First-principles data

formula & space group & case & method & result \\
\hline
Co$_{2}$BaF$_{6}$ & P$\bar{3}$1m & +2.4% strain along [11$\bar{2}$0], no Poisson relaxation & DFT (r2SCAN) & magnetic moment per atom 0.67 μB/atom \\
LaYCuZn & P4mm & - & MACE-MPA-0 (machine-learned potential) & C44 29.20 GPa; ν (Hill average) 0.295; v$_{L}$ (polycrystal) 3.769 km/s; v$_{t}$ (polycrystal) 2.032 km/s; Debye temperature from elastic constants 234.9 K \\